Simulation summary

| Compound | Symmetry | System | Theory | Remark | Result |
|---|---|---|---|---|---|
| vapor-phase reaction of allyl(cyclopentadienyl)nickel with Si<sub>2</sub>H<sub>6</sub> yielding cyclopentadienylnickel hydride and CH<sub>2</sub>CHCH<sub>2</sub>SiH<sub>2</sub>SiH<sub>3</sub> | - | - | PW6B95-D3(BJ)//ωB97X-D3(BJ) | not checked against measurements; the saddle lies below the separated products | transition-state enthalpy relative to the separated reactants at 298 K for the triplet pathway 92.1 kJ/mol |
| near-interface O vacancy in SiO<sub>2</sub>/Si(001) | - | 5.9 Å into the amorphous SiO2 from interface 1, total charge 0, reaction: Si-Si + HF → Si-F + H-Si | r2SCAN + harmonic transition-state theory | one path at one site in one model; only H's modes are counted; no tunnelling; not checked against measurements | forward kinetic isotope effect, k<sub>H</sub>/k<sub>D</sub>, at 125 °C 3.2; forward kinetic isotope effect, k<sub>H</sub>/k<sub>D</sub>, at 400 °C 2.1; KIE (k<sub>H</sub>/k<sub>D</sub>) of the reverse reaction at 125 °C 2.4; KIE (k<sub>H</sub>/k<sub>D</sub>) of the reverse reaction at 400 °C 1.8 |
| bare Co(0001) | - | C atom (bonded to 3 H and C) of intact adsorbed acetic acid, coverage 1.19 per nm² | r2SCAN ΔSCF on r2SCAN+rVV10 geometries | not checked against measurements; the hole is probably overscreened in this small cell | work-function-corrected C 1s BE shift (adsorbate-free surface Φ added) relative to C bonded to 3 H and C in gas-phase AcOH -0.51 eV; final-state relaxation component of the C 1s chemical shift referenced to C bonded to 3 H and C in the free AcOH molecule after adding the work function of the surface without the adsorbate -2.13 eV |
| amorphous In<sub>2</sub>O<sub>3</sub> (a-In<sub>2</sub>O<sub>3</sub>) | - | H atom (of a hydroxyl; nearest O at 1.044 and 1.42 Å; its O has In at 2.14 Å (which has 6 O), In at 2.17 Å (6 O), In at 2.20 Å (5 O)) at interstitial H (charge +1; as a hydroxyl; nearest metals In at 2.5 Å, In at 2.6 Å, In at 2.7 Å, In at 2.7 Å and In at 2.7 Å) | LAK on r2SCAN geometries | such values missed their lab check, which had only other elements; a learned potential made the glass | ²H quadrupolar coupling constant (C_Q) 0.101 MHz; asymmetry parameter of the nuclear quadrupole interaction 0.14 |
| barium-doped tetragonal HfO<sub>2</sub> (space group P42/nmc) with Ba on 3.12% of its cation sites and compensating vacancies on 1.56% of its O sites | - | clamped to the polar phase's (001) plane at -1% biaxial strain, in its own lowest orientation, one quasi-random Hf31BaO63 cell | r2SCAN+rVV10 | not checked against measurements; the tetragonal cell is distorted, and is tetragonal only on average | short lattice constant of the pseudocubic cell 4.969 Å; intermediate edge length of the pseudocubic cell 5.132 Å; largest pseudocubic lattice parameter 5.200 Å |
| amorphous In-Zn-O with In:Zn = 1:3 | - | Zn atom (neighbours O at 1.98, 2.02, 2.03 and 2.18 Å; nearest metal Zn at 2.92 Å; 2.1 Å from the defect) at an O vacancy (charge +1; the missing O was bonded to 4 Zn; nearest metals Zn at 1.9 Å, Zn at 2.1 Å, Zn at 2.3 Å, Zn at 2.4 Å and Zn at 3.4 Å) | DFT (r2SCAN) | a learned potential made the glass; the structure isn't a minimum in HSE06; it may ionize in a larger cell; this form is never the stable one in HSE06 | s-orbital spin population in the atom's PAW sphere 0.011 electrons; p-projected spin density integrated over the atomic PAW sphere 0.012 electrons; d-projected spin population within the atomic PAW sphere 0.008 electrons |
| beta-Si<sub>3</sub>N<sub>4</sub> | - | pair made of a P-for-Si substitution and O at an interstitial site, charge 0, spin 1/2, about Cs symmetry, nucleus: N with 3 Si at 1.74 to 1.75 Å, 2.8 Å from the atom with the most spin, mean of 2 alike | hybrid DFT (HSE06) | - | isotropic hyperfine parameter A<sub>iso</sub> of ¹⁴N 5.87 MHz; dipolar hyperfine coupling T of ¹⁴N (A∥ = A<sub>iso</sub> + 2T) 3.69 MHz; C<sub>Q</sub>(¹⁴N) -1.88 MHz; nuclear quadrupole coupling asymmetry η 0.12; net unpaired spin inside the atomic Voronoi polyhedron 0.063 electrons; s-orbital spin population in the atom's PAW sphere 0.003 electrons |
| 4H-SiC | P6<sub>3</sub>mc | Nb-for-C substitution, on the 2a site with 4 Si neighbours at a mean 1.89 Å | hybrid DFT (HSE06) | a charge may not be stable; a further charge may be stable | q<sub>max</sub> (stable charge states) 3 e |
| SiH<sub>4</sub> + Cl → SiH<sub>3</sub> + HCl reaction with all species adsorbed on Si/Ti-terminated Ti<sub>5</sub>Si<sub>3</sub>(0001) | - | - | RPBE//rev-vdW-DF2 | its magnetic state may differ from rev-vdW-DF2's; the program warned about an electronic state | barrier height from the separately adsorbed reactants 2.88 eV |
| gas-phase reaction InH2(hmds) → InH2 + hmds | - | hmds: bis(trimethylsilyl)amido | CCSD(T)//PBE0-D3(BJ) | not checked against measurements | bond strength as the dissociation enthalpy at T = 298 K 354.7 kJ/mol |
| Cu(110) surface carrying 1.4 adsorbed chlorine atoms per nm², with no termination before adsorption | - | reaction 1/2 Cl2(g) → Cl(surface), 0.72 nm² cell | r2SCAN+rVV10 | this method missed its lab check | mean differential reaction energy over the range from zero to this coverage -2.54 eV |
| the gas-phase ion-pair formation e⁻ + MoOCl4 → MoOCl3⁺ + Cl⁻ + e⁻ | - | - | PBE0-D3(BJ)//ωB97X-D3(BJ) | not checked against measurements | thermochemical reaction threshold ΔE(0 K) 7.18 eV |
| pristine MgO(100) surface | - | reaction Mg(HCOO)2* + 2 H* (on O) → Mg vacancy holding 2 H + Mg(HCOO)2(g) at a top Mg atom (originally bonded to 5 O), 1.41 nm² cell | rev-vdW-DF2//r2SCAN+rVV10 | not checked against measurements; a state may be metastable | energy cost of releasing the etch product from the surface into the gas phase 2.67 eV |
| Al(acac)(CH<sub>3</sub>)(ads) on Rh(111) | - | acac: acetylacetonate | rev-vdW-DF2 | - | Bader net charge Q<sub>ads</sub> 0.22 e; work-function difference between the surface with and without the adsorbate, one adsorbate per 1.01 nm² -0.89 eV; highest unscaled harmonic adsorbate frequency ω<sub>max</sub> 3035 cm⁻¹ |
| amorphous SiO<sub>2</sub> with a methylated surface, used as a model of SiOCH, having 2.8 Si-CH<sub>3</sub> and 1.4 OH per square nanometer | - | reaction [C4H9O3P]H* + RuO4 → [C4H9O3P]ORuO2(OH)* at a full inhibitor layer of butylphosphonic acid (bound by BuPO3H2 + OH* → PC4H10O3* + H2O; 0.7 per nm²), 1.45 nm² cell | HSE06-D3(BJ)//r2SCAN+rVV10 | not checked against measurements; one patch of a glass that a learned potential made; the slab may have a lower form | saddle-point energy relative to the isolated reactants 0.58 eV; E<sub>a</sub> from the adsorbed state 1.05 eV; ΔE<sub>r</sub> for forming the adsorbed products from the non-interacting reactants -2.26 eV |
| wurtzite AlN alloyed with Zn and Ti at 8.33% and 8.33% of the cation sites, respectively | - | (0001) film at -3% biaxial strain, one quasi-random Al40Zn4Ti4N48 cell | r2SCAN+rVV10 | the same calculation in HSE06 missed its lab check | theoretical E<sub>gap</sub> (counting any defect levels) 2.0 eV |
| the aqueous cleavage of the Si-N bond of SiCl(OH)2-NHSiH3 (a cluster model of nitride with leftover Cl) by water (helped by H3PO4) | - | 3 further explicit waters, etchant at 1 mol/L, associative path | ωB97M-V/SMD//B3LYP-D4 | this method missed its lab check; the change with temperature is unreliable; ωB97M-V's Si-N barriers are far below those from measured etch rates | maximum Gibbs energy rise from the reactants or any minimum to a later transition state at 80 °C 61.0 kJ/mol; common logarithm of the transition-state theory (TST) rate per bond per second in 1 molar etchant at 80 °C 3.8; maximum Gibbs energy rise from the reactants or any minimum to a later transition state at 160 °C 78.8 kJ/mol; common logarithm of the transition-state theory (TST) rate per bond per second in 1 molar etchant at 160 °C 3.4 |
| Ir(111) with adsorbed CH<sub>3</sub> and no other surface species or termination layer | - | coverage 0.98 per nm², intact | rev-vdW-DF2 | the same calculation in r2SCAN+rVV10 missed its lab check | electronic adsorption energy ΔE<sub>ads</sub>, exothermic negative -2.15 eV |
| amorphous oxide with a metal composition of In:Ga:Zn = 10:1:1 | - | In atom (bonded to 5 O; 3.85 Å from the defect) at an O vacancy holding two H (charge +2; as one H on metal and a hydroxyl; the missing O was bonded to 3 In and 1 Zn; nearest metals In at 1.9 Å, In at 2.3 Å, Zn at 2.6 Å, In at 2.8 Å and In at 3.4 Å) | DFT (r2SCAN) | such values missed their lab check, which had only other elements; a learned potential made the glass | ¹¹⁵In C_Q 178 MHz; asymmetry parameter of the nuclear quadrupole interaction 0.52 |
| amorphous In-Ga-O with In:Ga = 1:1 | - | Ga atom (bonded to 4 O; 3.78 Å from the defect) at an O vacancy (charge 0; the missing O was bonded to 1 In and 2 Ga; nearest metals Ga at 1.5 Å, Ga at 1.6 Å, In at 2.3 Å, In at 3.5 Å and Ga at 3.6 Å) | DFT (r2SCAN) | not checked against measurements; a learned potential made the glass; includes a lasting rearrangement of the glass; with the core hole its sign may differ | initial-state ΔBE(Ga 1s) vs. the Ga mean in the defect-free film 0.24 eV; Ga 1s BE shift (initial state only, same atom, defective minus pristine) 0.07 eV |
| Cr–Ru pair (neutral atoms, isolated) | - | lowest electronic state found, relative to the separate atoms | scalar-relativistic Hartree-Fock | not checked against measurements | interaction energy at a separation of 2 Å 2.378 eV |
| amorphous In-Ga-Zn oxide (In:Ga:Zn = 4:1:1) | - | O atom (bonded to 2 In and 1 Ga at 1.84 to 2.32 Å), defect-free, quenched sample 4 | LAK on r2SCAN geometries | such values missed their lab check; a learned potential made the glass; the sign means little, as η is near 1 | ¹⁷O quadrupole coupling constant (C_Q) 3.07 MHz |
| 1H-NbS<sub>2</sub> monolayer, free-standing, with one top-side S point vacancy and one Sn atom | - | where it lands from below | rev-vdW-DF2 | - | Q<sub>B</sub>(Sn) 0.99 e; Hirshfeld spin population of Sn, N↑ − N↓ 0.00 Bohr magnetons; total magnetization 0 Bohr magnetons; shortest Sn-S distance 2.60 Å; shortest Sn-Nb distance 3.21 Å |
| wurtzite BeO alloyed with Mg at 25% of the cation sites | - | stress-free, one quasi-random Be36Mg12O48 cell, single domain | DFT-PBEsol | not checked against measurements | piezoelectric charge constant d33 6.7 pm/V; piezoelectric charge constant d31 -3.0 pm/V; piezoelectric charge constant d15 -2.3 pm/V; effective d33,f of a film clamped by its substrate, along c 4.42 pm/V |
| clean (10-10) surface of GaN strained in-plane by +3.0% | - | neutral In atom on Ga's site, 1.40 nm² cell | r2SCAN+rVV10 | - | Bader charge of the In atom (in the top atomic layer) 1.46 e; Bader charge of the In atom (in the second atomic layer) 1.59 e; Bader charge of the In atom (in the third atomic layer) 1.53 e; Bader charge of the In atom (in the fourth atomic layer) 1.57 e; Bader charge of the In atom (in the sixth atomic layer) 1.57 e |
| isolated W adatom on W(110) with 0.25 ML of Ni substituted into the surface layer | - | - | transition-state theory on PBEsol with r2SCAN+rVV10's prefactor | not checked against measurements; the added element's arrangement is assumed; the prefactor is assumed, and may be tenfold off | per-path rate constant for adatom exchange with a surface atom at 25 °C 6.1e-13 s⁻¹; per-path rate constant for adatom exchange with a surface atom at 100 °C 5.5e-08 s⁻¹; per-path rate constant for adatom exchange with a surface atom at 250 °C 0.024 s⁻¹; per-path rate constant for adatom exchange with a surface atom at 400 °C 33 s⁻¹ |
| amorphous InGaZnO<sub>4</sub> (a-InGaZnO<sub>4</sub>) | - | Ga atom (bonded to 4 O; 2.73 Å from the defect) at interstitial H (charge -1; as a hydroxyl; nearest metals Zn at 2.4 Å, Ga at 2.5 Å, Ga at 2.7 Å, Zn at 2.9 Å and Zn at 2.9 Å) | LAK on r2SCAN geometries | such values missed their lab check; a learned potential made the glass; it may ionize in a larger cell; metals trap two of the electrons, and in HSE06 such forms are almost never as stable as charge +1 | ⁷¹Ga QCC (C_Q) 16.5 MHz |
| H–Cd pair (neutral atoms, isolated) | - | lowest electronic state found, head-on collision, by centre-of-mass energy | scalar-relativistic CCSD(T) | not checked against measurements | distance of closest approach at 1 eV 1.301 Å; distance of closest approach at 3 eV 1.169 Å; distance of closest approach at 10 eV 0.958 Å; distance of closest approach at 30 eV 0.737 Å; distance of closest approach at 100 eV 0.517 Å; distance of closest approach at 300 eV 0.3502 Å |
| slab model of the orthorhombic Pca21 HfO<sub>2</sub> (100) surface (free-standing, 6 cation layers) | - | polar axis c, at +3% biaxial strain, bare | r2SCAN+rVV10 | not checked against measurements; it may have no barrier to the lower form; only metastable; the k-mesh can miss a band edge | E<sub>vac</sub> − E<sub>VBM</sub> averaged over both surfaces 7.42 eV; electron affinity χ (two-surface average) 2.98 eV; theoretical E<sub>gap</sub> (counting any surface states) 4.4 eV |
| amorphous oxide with a metal composition of In:Ga:Zn = 2:3:1 | - | In atom (bonded to 6 O; 3.26 Å from the defect) at interstitial H (charge -1; as a hydroxyl; nearest metals Ga at 2.5 Å, In at 2.5 Å, Ga at 2.6 Å, Ga at 3.0 Å and Ga at 3.0 Å) | DFT (r2SCAN) | such values missed their lab check, which had only other elements; a learned potential made the glass; it may ionize in a larger cell; metals trap two of the electrons, and in HSE06 such forms are almost never as stable as charge +1 | ¹¹⁵In C_Q 164 MHz; asymmetry parameter of the nuclear quadrupole interaction 0.78 |
| gas-phase reaction TiCl3I → TiCl2I + Cl | - | - | a collision-limit estimate on PBE0-D3(BJ) | not checked against measurements | upper-limit estimate of log10(k<sub>∞</sub> / s⁻¹) at T = 200 °C -23.4; upper-limit estimate of log10(k<sub>∞</sub> / s⁻¹) at T = 300 °C -16.3; upper-limit estimate of log10(k<sub>∞</sub> / s⁻¹) at T = 400 °C -11.4 |
| 8-formula-unit perovskite SrTiO<sub>3</sub> cell containing 1 In and 1 Ta in place of Ti atoms | - | lowest arrangement found, stress-free, space group P1, pseudocubic axes a ≤ b ≤ c | DFT-PBEsol | not checked against measurements; functionals give different space groups | unit-cell dimension a 3.932 Å; b-axis length 3.934 Å; c-axis lattice constant 3.944 Å; V<sub>cell</sub>/Z 61.01 Å^3; mean metal–anion–metal bridging angle between octahedra 166.0 degrees; largest departure of a unit-cell angle from 90° 0.2 degrees |